Calculated properties

formula; space group; functional; R(450 nm) [%]; R(550 nm) [%]; R(633 nm) [%]; R(650 nm) [%]
Mg2 Pd1 Sr1; Cmcm; r2SCAN meta-GGA; 49; 66; 73; 74
Y4SnGe2; I-42d; r2SCAN meta-GGA; 38; 46; 47; 47
H2 Mn1 Se2; C2/m; r2SCAN+rVV10; 35; 31; 34; 35
Ag2 Au8 Nb1; C2/m; r2SCAN meta-GGA; 66; 68; 63; 63
Ga1 La2 Ni2; P4/mbm; r2SCAN meta-GGA; 57; 57; 56; 56
PdPtGe2; Pmn21; r2SCAN meta-GGA; 52; 55; 53; 53
Ca2 Ge3 Pt4 Sc1; P-4m2; r2SCAN meta-GGA; 41; 46; 39; 40
Au2 Ba2 Ga1; C2/m; r2SCAN meta-GGA; 44; 59; 62; 62